Computed values

Within HSE06, tetragonal Sr2Rh3CuGa4 (space group P-4m2) is found to have a DOS near E_F (about ±0.4 eV) of 0.409 states/eV per atom. Within vdW-DF-cx, hexagonal Ti3Rh2In3 (space group P-62m) is found to have a DOS near E_F (about ±0.4 eV) of 0.677 states/eV per atom. Calcium replacing magnesium (next to 2 Ir, 5 La, 4 Mg and 1 Rh) in orthorhombic Mg4La2IrRh (space group Amm2) (1-in-12 replacement) was studied in r2SCAN, where its DOS near E_F (about ±0.4 eV) equals 0.611 states/eV per atom. hcp Ag (space group P6_3/mmc) was studied in r²SCAN+SOC, where its DOS near E_F (about ±0.4 eV) equals 0.266 states/eV per atom.